We ran MACE-MPA-0 (machine-learned potential) on tetragonal Co3Cu4Al7 (space group P4/mmm) and found that its formation energy is -0.38 eV/atom.
When monoclinic ordered CaZn0.5Cd0.5As0.75P0.25 (space group Pm) is calculated with r²SCAN, the formation energy is -0.86 eV/atom.
We ran WC on monoclinic Sn2Ge2Si3C (space group Pm) (remark: doubtful: it includes the strain energy of another functional's geometry) and found that its formation energy is 0.36 eV/atom.
We ran PET-OMat-S (machine-learned potential) on monoclinic ordered Cu2ZnGeSe0.5S1.5Te2 (space group Cm) and found that its formation energy is -0.27 eV/atom.
We ran r²SCAN+D3(BJ) on rhombohedral InSb2Te4 (space group R-3m) and found that its formation energy is -0.19 eV/atom.
We ran MACE-MPA-0 (machine-learned potential) on monoclinic ordered ScGa2Al0.5In0.5O6 (space group C2) and found that its formation energy is -2.52 eV/atom.
When rhombohedral SrTiF6 (space group R-3m) is calculated with SOGGA (remark: doubtful: it includes the strain energy of another functional's geometry), the formation energy is -3.59 eV/atom.
We ran LDA on ZrCuGa (space group Pnma) (remark: doubtful: it includes the strain energy of another functional's geometry) and found that its formation energy is -0.51 eV/atom.
When SrAg2GaS4 (space group I-42m) is calculated with HSE (remark: doubtful: it includes the strain energy of another functional's geometry), the formation energy is -0.87 eV/atom.
When trigonal Mo2C (space group P-31m) is calculated with vdW-DF-cx (remark: doubtful: it includes the strain energy of another functional's geometry), the formation energy is -0.19 eV/atom. In the lab, Mo2C (β, hexagonal, P63/mmc) shows a formation enthalpy of -46 kJ/mol (298 K).
We ran MS2 on tetragonal ordered MgSn0.5Si0.5As2 (space group I-4) (remark: doubtful: it includes the strain energy of another functional's geometry) and found that its formation energy is -0.36 eV/atom.
We ran GAM on tetragonal Ca2Co4Ge3P (space group P4mm) (remark: doubtful: it includes the strain energy of another functional's geometry) and found that its formation energy is -0.16 eV/atom.